First-principles data

* ordered Mg₀.₂Cd₀.₈Se (I4̄): HSE computed least direct gap 1.94 eV